Simulation summary

Task: estimate the DFT-PBE result for LiMnTiO4 in #15.
Answer: mass density 3.85 g/cc, signed distance to the hull of all other phases (positive above) 23 meV/atom and cohesive energy (E_coh) 5.69 eV/atom

Task: estimate the r2SCAN+rVV10 result for K2Y3Te4 in #164.
Answer: mass density 4.39 g/cc, signed distance to the hull of all other phases (positive above) 69 meV/atom, cohesive energy (E_coh) 4.18 eV/atom and D(EF) 0.43 per eV per atom

Task: estimate the DFT-r2SCAN result for Zr6Sn2Si in #189.
Answer: mass density 6.84 g/cc, signed distance to the hull of all other phases (positive above) -27 meV/atom, cohesive energy (E_coh) 5.71 eV/atom and D(EF) 0.37 per eV per atom

Q: What does r2SCAN+rVV10 give for Li2WCl6 in C2/m?
A: The mass density is 3.42 g/cc, the signed distance to the hull of all other phases (positive above) is 138 meV/atom and the cohesive energy (E_coh) is 3.59 eV/atom.

Task: estimate the DFT-r2SCAN result for Pb3MnS4 in P4/nmm.
Answer: mass density 6.26 g/cc, signed distance to the hull of all other phases (positive above) 47 meV/atom and cohesive energy (E_coh) 3.67 eV/atom

Task: estimate the DFT-PBE result for SrPSe3 in #14.
Answer: mass density 4.24 g/cc, signed distance to the hull of all other phases (positive above) -105 meV/atom and cohesive energy (E_coh) 3.56 eV/atom

Task: estimate the DFT-r2SCAN result for Fe2Co2Rh in #166.
Answer: mass density 9.12 g/cc, signed distance to the hull of all other phases (positive above) 48 meV/atom, cohesive energy (E_coh) 4.98 eV/atom and D(EF) 0.48 per eV per atom

Task: estimate the DFT-PBE result for Cs2SnO2S in #63.
Answer: mass density 4.78 g/cc, signed distance to the hull of all other phases (positive above) 4 meV/atom and cohesive energy (E_coh) 3.73 eV/atom

Q: What does DFT-r2SCAN give for La4C3 in #220?
A: The mass density is 6.38 g/cc, the signed distance to the hull of all other phases (positive above) is 163 meV/atom and the cohesive energy (E_coh) is 5.61 eV/atom.

Q: What does DFT-r2SCAN give for MgNiSi in #63?
A: The mass density is 4.61 g/cc, the signed distance to the hull of all other phases (positive above) is 13 meV/atom, the cohesive energy (E_coh) is 4.09 eV/atom and the D(EF) is 0.19 per eV per atom.

Q: What does DFT-r2SCAN give for MgPt2Bi in #225?
A: The mass density is 13.94 g/cc, the cohesive energy (E_coh) is 4.22 eV/atom and the D(EF) is 0.22 per eV per atom.

Task: estimate the r2SCAN+D4 result for SbAs3S6 in #1.
Answer: mass density 3.63 g/cc and signed distance to the hull of all other phases (positive above) 11 meV/atom